| Compound | Symmetry | Case | Functional | Result |
|---|---|---|---|---|
| CoCuAl₂ | P4/mmm | - | GGA-PBE | volumetric mass density 5.859 g/cc; mean nearest-neighbor separation 2.505 Å; a 2.887 Å; lattice parameter c 6.001 Å; average nearest-neighbor distance at the 8-coordinate Co site 2.475 Å |
| ScGa₂AlO₆ | R3 | on the lattice of ScIn2AlO6 | HSE03 | calculated bandgap 4.14 eV |